DFT results

formula  space group  system  method  remark  result
CaAuIn2  Cmcm  -  r2SCAN meta-GGA  doubtful  N(E) within ~0.2 eV of EF 0.308 states/eV per atom
(100)-oriented tetragonal ordered Mg₀.₄Cd₀.₆S surface  I-4m2, No. 119  film thickness 8.2 Å  HSE12s  -  E_vac − E_VBM 6.84 eV
PdZr₆Se₂  -  (10-10)-oriented film, film thickness ~13 Å, plane indexed on the ordered lattice  DFT-LDA  -  N(E) within ~0.2 eV of EF 0.989 states/eV per atom
CsY2TlSe4  P-6m2  (11-20) surface, 6.2 Å film  optPBE-vdW  -  E_vac − E_CBM 2.76 eV
(010)-oriented monoclinic Zn₂CaRb₂Se₄ surface  C2/m, No. 12  film thickness 6.2 Å  DFT-LDA  -  E_vac − E_VBM 3.70 eV
rhombohedral Cu₃Fr₃As₂  R-3m, No. 166  V_Cu[0] defect, 32-site supercell, all Δμ = 0 relative to the elemental phases  r2SCAN+rVV10  doubtful: it includes the strain energy of another functional's geometry  ΔEf 0.67 eV
Ga3AlP3Sb  P3m1  Ni substituting for Ga (site 2 of 6), 1 in 18  DFT (PBEsol)  doubtful: the cell isn't fully relaxed  total spin magnetic moment of the cell 0.254 Bohr magnetons; largest local spin magnetic moment μ_spin 0.106 Bohr magnetons
Sr3Fe2GaO9  P-3m1  V substituting for Fe, 1 in 6  r2SCAN+rVV10  -  substitutional energy -4.79 eV
HfTi2MoN4  P-3m1  neutral N vacancy (next to 3 Mo and 3 Ti), 32-atom cell, from the pure elements  rMS-RPBEl  doubtful: it includes the strain energy of another functional's geometry  ΔEf 2.69 eV
hexagonal IrTiGe  P-6m2, No. 187  V_Ti[0] defect, simulation box of 36 atoms  r2SCAN meta-GGA  -  mean outward NN displacement Δr around the defect -0.038 angstrom; largest atomic shift in the host crystal 0.135 angstrom
(110)-oriented tetragonal Ag₃Zr₂ surface  I4/mmm, No. 139  film thickness 4.7 Å  HSE06 hybrid DFT  doubtful: it includes the strain energy of another functional's geometry  surface energy 1.40 J/m^2
trigonal TiZr₂S₆  P-3m1, No. 164  Cuᵢ[0] defect, simulation box of 36 atoms  HSE06+D3(BJ)  -  calculated largest energy gap near the Fermi level 0.971 eV; calculated gap between the highest occupied and lowest unoccupied levels 0.000 eV
(110)-oriented monoclinic NaPSe₃ surface  C2/m, No. 12  film thickness 12.0 Å  HSEsol  -  E_vac − E_VBM 6.17 eV
tetragonal ZnCuAgSiTe₄  I-4, No. 82  Ga_Si defect, on 1 of 4 sublattice sites  SG4  -  substitutional energy -0.67 eV
tetragonal Cu₄Pd₅  I4/mmm, No. 139  Oᵢ[0] defect, 27-site supercell, μ_Cu at the Cu-rich limit  DFT (PBEsol)  doubtful  ΔEf 0.32 eV
(101)-oriented tetragonal Ir₄Ti₄Zr₅ surface  I4/m, No. 87  film thickness 4.0 Å  DFT (PBEsol)  -  N(E) within ~0.2 eV of EF 1.365 states/eV per atom